We ran MACE-MPA-0 (machine-learned potential) on Co3NiFe4 in Im-3m and found that its ΔE_f is -0.03 eV atom⁻¹.
When MgLa2GaN in P4/mmm is calculated with PBEsol+SOC (remark: doubtful: it includes the strain energy of another functional's geometry), the ΔE_f is -0.78 eV atom⁻¹.
When Zr3Hf3Ge2Si in P-62m is calculated with PBEsol, the ΔE_f is -0.79 eV atom⁻¹.
When Zr2In in I4/mmm is calculated with r2SCAN+SOC (remark: doubtful: it includes the strain energy of another functional's geometry), the ΔE_f is -0.29 eV atom⁻¹.